Computed values

Within r²SCAN, interstitially incorporated Pd in amorphous W4N (relaxed from the largest voids, mean over sites) (remark: this method missed its lab check; a learned potential made the glass; some hops end in hardly any well; single hops understate the barrier to diffusion) is found to have an activation energy of the lowest-barrier elementary jump of 2.02 eV.
Within r²SCAN, interstitially incorporated B in amorphous Ti38B25N37 (relaxed from the largest voids, mean over sites) (remark: this method missed its lab check; a learned potential made the glass; single hops understate the barrier to diffusion) is found to have an activation energy of the lowest-barrier elementary jump of 1.09 eV and an E_sol at the saddle point of the easiest hop, referenced to bulk B of 1.46 eV.
interstitially incorporated Zr in amorphous Ti35Al15N50 (relaxed from the largest voids, mean over sites) was studied in PBEsol on r2SCAN geometries (remark: the same calculation in r2SCAN missed its lab check; a learned potential made the glass; the glass settled further at some sites; single hops understate the barrier to diffusion), where its activation energy of the lowest-barrier elementary jump equals 2.03 eV.
an extra V atom in amorphous Ta50N32O18 (relaxed from the largest voids, mean over sites) was studied in PBEsol on r2SCAN geometries (remark: the same calculation in r2SCAN missed its lab check; a learned potential made the glass; other atoms move most in some hops; some hops don't start from their lowest state; single hops understate the barrier to diffusion), where its activation energy of the lowest-barrier elementary jump equals 0.98 eV.
interstitially incorporated Ti in amorphous W39Si23N38 (relaxed from the largest voids, mean over sites) was studied in r²SCAN (remark: this method missed its lab check; a learned potential made the glass; the glass settled further at some sites; single hops understate the barrier to diffusion), where its activation energy of the lowest-barrier elementary jump equals 1.85 eV.
interstitially incorporated Mg in amorphous Ru80P20 (relaxed from the largest voids, mean over sites) was studied in r²SCAN (remark: this method missed its lab check; a learned potential made the glass; other atoms move most in some hops; some hops end in hardly any well; single hops understate the barrier to diffusion), where its activation energy of the lowest-barrier elementary jump equals 1.34 eV.
Within RPBE on r2SCAN geometries, interstitially incorporated Nb in amorphous Ni55W45 (relaxed from the largest voids, mean over sites) (remark: the same calculation in r2SCAN missed its lab check; a learned potential made the glass; other atoms move most in some hops; single hops understate the barrier to diffusion) is found to have an activation energy of the lowest-barrier elementary jump of 2.47 eV.
Within RPBE on r2SCAN geometries, interstitially incorporated Ta in amorphous Ru70Ta30 (relaxed from the largest voids, mean over sites) (remark: the same calculation in r2SCAN missed its lab check; a learned potential made the glass; other atoms move most in some hops; single hops understate the barrier to diffusion) is found to have an activation energy of the lowest-barrier elementary jump of 1.76 eV.